When a cadmium substitutional on silver (Cd$_{\mathrm{Ag}}$) in AgC$_{2}$N$_{2}$H$_{4}$S [P$\bar{1}$] (substituted fraction x = 1/6) is calculated with AM05, the total magnetization of the cell is 0.999 Bohr magnetons and the largest on-site spin moment is 0.248 Bohr magnetons.

When a neutral copper antisite on the carbon site (Cu$_{\mathrm{C}}$) (site 1 of 3) in CuN$_{3}$C$_{3}$H$_{4}$Cl [P$\bar{1}$] (supercell of 24 atoms) is calculated with r2SCAN+D3(BJ), the total magnetization of the cell is 1 Bohr magnetons and the largest on-site spin moment is 0.219 Bohr magnetons.

We ran LAK on a germanium substitutional on aluminum (Ge$_{\mathrm{Al}}$) in LiAlSi$_{2}$O$_{6}$ [C222] (substituted fraction x = 1/4) and found that its total magnetization of the cell is 1 Bohr magnetons and its largest on-site spin moment is 0.291 Bohr magnetons.

When a sulfur substitutional on nitrogen (S$_{\mathrm{N}}$) (site 2 of 2) in MgCN$_{2}$ [Pnma] (substituted fraction x = 1/16) is calculated with DFT-PBEsol, the total magnetization of the cell is 1 Bohr magnetons and the largest on-site spin moment is 0.152 Bohr magnetons.

We ran vdW-DF2 on a chlorine substitutional on sulfur (Cl$_{\mathrm{S}}$) (next to 3 Mg and 1 Zn) in MgZn$_{2}$S$_{3}$ [P6$_{3}$mc] (dopant: Cl, 16.7%) (remark: doubtful: the k-mesh, or the interpolation on it, may be too coarse) and found that its total magnetization of the cell is 0.225 Bohr magnetons and its largest on-site spin moment is 0.134 Bohr magnetons.

We ran PBEsol+SOC on an arsenic substitutional on sulfur (As$_{\mathrm{S}}$) (site 3 of 4) in Hf$_{3}$PtS$_{8}$ [C2/m] (substituted fraction x = 1/24) and found that its total magnetization of the cell is 0.958 Bohr magnetons, its largest on-site spin moment is 0.239 Bohr magnetons and its largest single-atom μ$_{orb}$ (magnitude) is 0.015 Bohr magnetons.

When a neutral zinc antisite on the nickel site (Zn$_{\mathrm{Ni}}$) (next to 10 Ni and 2 Zn) in Ni$_{7}$Zn [Fm$\bar{3}$m] (supercell of 32 atoms) is calculated with DFT-HSE06 (remark: doubtful: the cells may be in different spin or electronic states, so their differences needn't come from the stated change), the total magnetization of the cell is 18.48 Bohr magnetons and the largest on-site spin moment is 0.978 Bohr magnetons.

We ran DFT-r2SCAN on a neutral Se vacancy (4-fold site) in In2Se5 [I4/m] (28-atom cell) (remark: doubtful: the moment doesn't fit the electron count, so bands are partly filled on this k-mesh) and found that its total magnetization of the cell is 1.852 Bohr magnetons and its largest on-site spin moment is 0.228 Bohr magnetons.

When a lanthanum substitutional on strontium (La$_{\mathrm{Sr}}$) (site 2 of 2) in Sr$_{3}$ScFe$_{2}$O$_{9}$ [P$\bar{3}$m1] (substituted fraction x = 1/9) is calculated with HISS, the total magnetization of the cell is 22 Bohr magnetons and the largest on-site spin moment is 3.631 Bohr magnetons.

We ran WC on a fluorine substitutional on oxygen (F$_{\mathrm{O}}$) (next to 1 Pt and 2 Sn) in SnPtO$_{4}$ [I4$_{1}$md] (substituted fraction x = 1/16) and found that its total magnetization of the cell is 1 Bohr magnetons and its largest on-site spin moment is 0.540 Bohr magnetons.

We ran DFT-r2SCAN on Pb substituting for Na in NaBS2 [R-3c] (16.7% Pb) and found that its total magnetization of the cell is 1 Bohr magnetons and its largest on-site spin moment is 0.140 Bohr magnetons.

When a neutral zirconium antisite on the calcium site (Zr$_{\mathrm{Ca}}$) in Ca$_{6}$ZrSe$_{8}$ [Fm$\bar{3}$m] (supercell of 30 atoms) is calculated with r2SCAN+D3(BJ) (remark: doubtful: the moment doesn't fit the electron count, so bands are partly filled on this k-mesh), the total magnetization of the cell is 1.579 Bohr magnetons and the largest on-site spin moment is 0.732 Bohr magnetons.